At the DFT (PBEsol) level, ordered PbSe0.75Te0.25 (space group Pmmm) shows an atomic volume of 29.7 Å³ per atom.
According to PET-MAD-S 1.6 (machine-learned potential), RbLi2InBr6 (space group R-3) has an atomic volume of 32.8 Å³ per atom.